DFT-r2SCAN run on gallium nitride GaN (space group P63mc, #186), ordered alloy formed by replacing 1 out of every 2 Ga atoms with Al, wurtzite, charge-neutral GaAlN2 cell, space group P3m1, Al occupying entire (0001) planes, (10-10)[-12-10] shear with all other stress components relaxed finished: strain normal to the plane (at 1.4% shear strain) = 0.0 %, strain normal to the plane (at 3.5% shear strain) = 0.1 %, strain normal to the plane (at 7% shear strain) = 0.4 %, strain normal to the plane (at 10.5% shear strain) = 0.8 %, strain normal to the plane (at 14% shear strain) = 1.4 %, strain normal to the plane (at 17.5% shear strain) = 2.0 %
r2SCAN+rVV10 run on C (space group P63/mmc, #194), graphite-type structure, (0001)[1-100] shear, all other stress components relaxed (remark: past the peak, where the crystal may have given way) finished: strain normal to the plane (at 7% shear strain) = 0.3 %
DFT-r2SCAN run on Ge (space group Fd-3m, #227), fully relaxed (110)[1-10] shear deformation finished: strain normal to the plane (at 21% shear strain) = -2.0 %, strain normal to the plane (at 24.5% shear strain) = -2.7 %, strain normal to the plane (at 28% shear strain) = -3.7 %, strain normal to the plane (at 31.5% shear strain) = -4.8 %, strain normal to the plane (at 35% shear strain) = -6.1 %, strain normal to the plane (at 38.5% shear strain) = -7.6 %
DFT-r2SCAN run on gallium arsenide GaAs (space group F-43m, #216), ordered alloy formed by replacing 1 out of every 8 Ga atoms with B, charge-neutral Ga7BAs8 cell with F-43m symmetry, sheared on the (111) plane in the [11-2] direction, remaining stresses relaxed to zero finished: strain normal to the plane (at 42% shear strain) = -1.0 %
DFT-r2SCAN run on nickel silicide NiSi (space group Pnma, #62), MnP prototype, b < a < c setting, isotropic in-plane tensile strain in (001), perpendicular direction free to relax finished: strain normal to the plane (at 10% biaxial strain) = -12.4 %, strain normal to the plane (at 11.2% biaxial strain) = -14.2 %, strain normal to the plane (at 11.7% biaxial strain) = -14.9 %, strain normal to the plane (at 12% biaxial strain) = -15.2 %, strain normal to the plane (at 12.5% biaxial strain) = -15.8 %, strain normal to the plane (at 13% biaxial strain) = -16.3 %
DFT-r2SCAN run on gallium oxide Ga2O3 (space group C2/m, #12), β-Ga₂O₃ prototype, setting b < c < a, β = 104°, shear in the (100)[010] slip system, other σ_ij = 0 finished: strain normal to the plane (at 1.4% shear strain) = 0.0 %, strain normal to the plane (at 3.5% shear strain) = 0.1 %, strain normal to the plane (at 7% shear strain) = 0.3 %, strain normal to the plane (at 10.5% shear strain) = 0.7 %, strain normal to the plane (at 12.2% shear strain) = 1.0 %, strain normal to the plane (at 14% shear strain) = 1.4 %
DFT-r2SCAN run on Cu (space group Fm-3m, #225), (111)[11-2] shear with a fixed superimposed hydrostatic pressure of 4 GPa, other stresses relaxed to their hydrostatic values, stress and strain in excess of the hydrostatic preload finished: strain normal to the plane (at 1.4% shear strain) = 0.0 %, strain normal to the plane (at 3.5% shear strain) = 0.0 %, strain normal to the plane (at 7% shear strain) = 0.1 %, strain normal to the plane (at 10.5% shear strain) = 0.2 %, strain normal to the plane (at 12.2% shear strain) = 0.2 %, strain normal to the plane (at 14% shear strain) = 0.2 %
DFT-r2SCAN run on W (space group Im-3m, #229), under equibiaxial tensile strain in the (110) plane, relaxed along the normal (remark: past the first instability in r2SCAN) finished: strain normal to the plane (at 10% biaxial strain) = -8.9 %, strain normal to the plane (at 12% biaxial strain) = -11.3 %, strain normal to the plane (at 14% biaxial strain) = -14.1 %
DFT-r2SCAN run on aluminum oxide Al2O3 (space group R-3c, #167), corundum prototype, stretched to equal strain along both in-plane axes of (0001), perpendicular strain optimized (remark: past the first instability in r2SCAN) finished: strain normal to the plane (at 16% biaxial strain) = -5.9 %, strain normal to the plane (at 18% biaxial strain) = -6.0 %, strain normal to the plane (at 19.1% biaxial strain) = -6.0 %, strain normal to the plane (at 19.6% biaxial strain) = -6.1 %, strain normal to the plane (at 20% biaxial strain) = -6.0 %, strain normal to the plane (at 20.5% biaxial strain) = -6.0 %
DFT-r2SCAN run on RuAl intermetallic (space group Pm-3m, #221), (110)[001] shear with a fixed superimposed hydrostatic pressure of 4 GPa, other stresses relaxed to their hydrostatic values, stress and strain in excess of the hydrostatic preload (remark: run without spin, though a magnetic state lies lower at the highest stress) finished: strain normal to the plane (at 1.4% shear strain) = 0.0 %, strain normal to the plane (at 3.5% shear strain) = 0.2 %, strain normal to the plane (at 7% shear strain) = 0.7 %, strain normal to the plane (at 10.5% shear strain) = 1.5 %, strain normal to the plane (at 14% shear strain) = 2.4 %, strain normal to the plane (at 17.5% shear strain) = 3.6 %
DFT-r2SCAN run on cadmium telluride CdTe (space group F-43m, #216), fully relaxed (111)[11-2] shear deformation finished: strain normal to the plane (at 21% shear strain) = -0.7 %, strain normal to the plane (at 24.5% shear strain) = -1.0 %, strain normal to the plane (at 28% shear strain) = -1.5 %, strain normal to the plane (at 31.5% shear strain) = -1.9 %, strain normal to the plane (at 35% shear strain) = -2.5 %, strain normal to the plane (at 38.5% shear strain) = -2.9 %
DFT-r2SCAN run on Ru (space group P63/mmc, #194), fully relaxed (10-10)[-12-10] shear deformation finished: strain normal to the plane (at 1.4% shear strain) = 0.0 %, strain normal to the plane (at 3.5% shear strain) = 0.1 %, strain normal to the plane (at 7% shear strain) = 0.6 %, strain normal to the plane (at 10.5% shear strain) = 1.3 %
DFT-r2SCAN run on Mo (space group Im-3m), in biaxial tension in (111), equal strains in the plane, free along its normal (remark: past the first instability in r2SCAN) finished: strain normal to the plane (at 18% biaxial strain) = -10.3 %, strain normal to the plane (at 20% biaxial strain) = -11.1 %, strain normal to the plane (at 22% biaxial strain) = -11.9 %, strain normal to the plane (at 24% biaxial strain) = -12.6 %
DFT-r2SCAN run on Si (space group Fd-3m, #227), fully relaxed (110)[1-10] shear deformation finished: strain normal to the plane (at 21% shear strain) = -2.2 %, strain normal to the plane (at 24.5% shear strain) = -3.1 %, strain normal to the plane (at 28% shear strain) = -4.2 %, strain normal to the plane (at 31.5% shear strain) = -5.4 %, strain normal to the plane (at 35% shear strain) = -6.8 %, strain normal to the plane (at 38.5% shear strain) = -8.4 %
DFT-r2SCAN run on SiC (space group P63mc, #186), 4H, relaxed (pure) shear in the (11-22)[-1-123] system finished: strain normal to the plane (at 1.4% shear strain) = 0.1 %, strain normal to the plane (at 3.5% shear strain) = 0.2 %, strain normal to the plane (at 7% shear strain) = 0.5 %, strain normal to the plane (at 10.5% shear strain) = 0.7 %, strain normal to the plane (at 14% shear strain) = 0.9 %, strain normal to the plane (at 17.5% shear strain) = 1.1 %
DFT-r2SCAN run on aluminum nitride AlN (space group P63mc, #186), ordered alloy formed by replacing 1 out of every 8 Al atoms with Cd, wurtzite, charge-neutral Al7CdN8 supercell, space group P3m1, (10-10)[-12-10] shear, other stress components relaxed finished: strain normal to the plane (at 21% shear strain) = 2.7 %, strain normal to the plane (at 24.5% shear strain) = 3.2 %, strain normal to the plane (at 26.2% shear strain) = 3.4 %, strain normal to the plane (at 28% shear strain) = 3.5 %